First-principles data

Calculations on C4Cr4Sc (I4/m) (uniaxial strain ε = +1% along [110]) with r²SCAN yield a lattice constant c of 3.063 Å, a density of 5.400 g/cm³, a mean distance to the nearest neighbour of 1.959 Å, a shortest distance from C to its first shell of neighbours of 1.886 Å, a longest distance from C to its first shell of neighbours of 1.951 Å and a mean transverse strain of -0.387 %.

Calculations on Al4BN2P3 (I-4m2) with r²SCAN (remark: doubtful: two programs disagree under PBEsol) yield a lattice constant c of 24.34 Å.

Experiment gives unstrained SrO2 (CaC2 type, I4/mmm) c = 6.59 Å. Experiment gives unstrained SrO2 (tetragonal, I4/mmm) a density of 4.78 g/cm³ (298 K). Calculations on strontium dioxide (I4/mmm) (uniaxial strain ε = -2% along [100]) with HSE06 yield a lattice constant c of 6.733 Å, a density of 4.781 g/cm³, a mean distance to the nearest neighbour of 1.842 Å, a shortest distance from Sr to its first shell of neighbours of 2.591 Å, a longest distance from Sr to its first shell of neighbours of 2.633 Å and a mean transverse strain of 0.551 %.

Calculations on ReB2 (P63/mmc) with r²SCAN (remark: doubtful) yield a lattice constant c of 13.95 Å.

Calculations on Al2SSe2 (P-3m1) with r2SCAN+D3(BJ) (remark: doubtful) yield a lattice constant c of 9.173 Å.

With r²SCAN, we obtain for ordered Al0.5Ga0.5 (R-3m) (remark: doubtful) a lattice constant c of 13.36 Å.

With HSE06, we obtain for RbYIn2Br6 (R3) (+1.6% biaxial strain in the (10-10) plane) a lattice constant c of 21.46 Å, a density of 3.539 g/cm³, a mean distance to the nearest neighbour of 2.951 Å, a shortest distance from In to its first shell of neighbours of 3.206 Å and a longest distance from In to its first shell of neighbours of 3.566 Å.

Calculations on Fe3Pd5 (P4/mmm) (uniaxial strain ε = -2.4% along [100]) with PBEsol yield a lattice constant c of 15.08 Å, a density of 10.83 g/cm³, a mean distance to the nearest neighbour of 2.615 Å, a shortest distance from Fe to its first shell of neighbours of 2.610 Å, a longest distance from Fe to its first shell of neighbours of 2.699 Å and a mean transverse strain of 0.691 %.

Calculations on Ag2GaLa4Pb (R-3m) (uniaxial strain ε = +1.2% along [11-20]) with r²SCAN yield a lattice constant c of 26.70 Å, a density of 7.536 g/cm³, a mean distance to the nearest neighbour of 3.246 Å, a shortest distance from Ag to its first shell of neighbours of 3.238 Å, a longest distance from Ag to its first shell of neighbours of 3.902 Å and a mean transverse strain of -0.457 %.

With r²SCAN, we obtain for CaPdP (P63/mmc) (-2% biaxial strain in the (10-10) plane) a lattice constant c of 8.216 Å, a density of 5.048 g/cm³, a mean distance to the nearest neighbour of 2.585 Å, a shortest distance from Ca to its first shell of neighbours of 3.088 Å, a longest distance from Ca to its first shell of neighbours of 3.163 Å and a strain normal to the (10-10) plane of 1.525 %.

With r²SCAN, we obtain for Br5In2K3 (I4/mmm) (under biaxial strain of -3.6% in the (100) plane) a lattice constant c of 31.89 Å, a density of 3.562 g/cm³, a mean distance to the nearest neighbour of 3.182 Å, a shortest distance from In to its first shell of neighbours of 3.190 Å, a longest distance from In to its first shell of neighbours of 3.308 Å and a strain normal to the (100) plane of 3.488 %.

With HSE06, we obtain for Ba3Mg4Sb6Zn2 (P31m) (uniaxial strain ε = -2.4% along [11-20]) a lattice constant c of 8.173 Å, a density of 4.905 g/cm³, a mean distance to the nearest neighbour of 2.936 Å, a shortest distance from Sb to its first shell of neighbours of 2.772 Å, a longest distance from Sb to its first shell of neighbours of 2.907 Å and a mean transverse strain of 0.608 %.

When CO2 (solid, Pa-3) is measured, the density is 1.627 g/cm³ (143 K). Calculations on carbon dioxide (Pbcn) with HSE06+D3 yield a lattice constant c of 5.982 Å, a density of 1.563 g/cm³ and a mean distance to the nearest neighbour of 1.162 Å.

With PBEsol, we obtain for NiOTe (P4/nmm) (remark: doubtful) a lattice constant c of 7.483 Å.

Calculations on F3Ga2 (C2/m) with r²SCAN (remark: doubtful: two programs disagree under PBEsol) yield a lattice constant c of 5.230 Å, a β of the conventional cell of 106.0 ° and a mean distance from the Ga site to its 5 nearest neighbours of 2.262 Å.

With r²SCAN, we obtain for Co3NiPd2Pt2 (I-4m2) (under biaxial strain of -0.75% in the (100) plane) a lattice constant c of 14.47 Å, a density of 13.21 g/cm³, a mean distance to the nearest neighbour of 2.615 Å, a shortest distance from Ni to its first shell of neighbours of 2.613 Å, a longest distance from Ni to its first shell of neighbours of 2.699 Å and a strain normal to the (100) plane of 1.148 %.